| Formula | Symmetry | System | Functional | Density of states within about 0.2 eV of the Fermi energy [states/eV per atom] |
|---|---|---|---|---|
| Zn5In3 | P3m1 | - | DFT (PBEsol) | 0.375 |
| Pd6Ge2Si | P-6 | +0.5% biaxial strain in the (0001) plane | BLYP | 0.219 |